Sr3In4O9(01-15) slab (space group #155) by r²SCAN -> E_surf 1.1 J/m²
CuMgInTe3(110) slab (space group #122) by r²SCAN+rVV10 -> E_surf 0.5 J/m²
W2Al(10-11) slab (space group #164) by r²SCAN -> E_surf 2.8 J/m²
monoclinic Ba2BiTaO6(110) slab by r²SCAN+rVV10 (remark: perhaps lowered by a distortion) -> E_surf 0.8 J/m²
MgAgSb (space group I-4c2), (110) surface by r²SCAN (remark: perhaps lowered by a distortion) -> E_surf 0.5 J/m²
Zr3Si2 (space group P4/mbm), (210) surface by r²SCAN -> E_surf 2.2 J/m²
calcium copper ruthenate(411) slab (space group #204) by GGA-PBEsol -> E_surf 1.4 J/m²
BaPdSi(221) slab (space group #198) by r²SCAN -> E_surf 1.0 J/m²
HfBe2 (space group P6/mmm), (11-22) surface by r²SCAN+rVV10 -> E_surf 2.5 J/m²
BT4(001) slab (space group #59) by r²SCAN -> E_surf 0.6 J/m²
Zr2CuGe4(170) slab (space group #63) by r²SCAN -> E_surf 1.4 J/m²
HfCuGe (space group I4/mmm), (110) surface by GGA-PBEsol -> E_surf 1.8 J/m²